DFT results

| formula | functional | remark | log10 of an upper bound on the high-pressure rate constant in s⁻¹ at 200 °C | log10 of an upper bound on the high-pressure rate constant in s⁻¹ at 300 °C | log10 of an upper bound on the high-pressure rate constant in s⁻¹ at 400 °C |
|---|---|---|---|---|---|
| gas-phase reaction Zr(OMe)3(OiPr) → Zr(OMe)3 + OiPr | a collision-limit estimate on CCSD(T)//PBE0-D3(BJ) | not checked against measurements | -33.5 | -24.1 | -17.5 |